LDA gives a neutral Al vacancy (site 4 of 4) in Sc2GaAl5N8 in Cm (64-atom cell) a net spin moment of the cell of 2.998 μB and a largest spin moment on one atom of 0.461 μB.